First-principles data

r²SCAN predicts that BaMnIrAs2 (100) [I-4m2, tetragonal] (slab thickness = 5.9 Å) (remark: not the ground state) has a magnetic moment of 0.80 μ_B/atom.

r²SCAN gives Cs4IrSO3 [Cm, monoclinic] a magnetic moment of 0.11 μ_B/atom.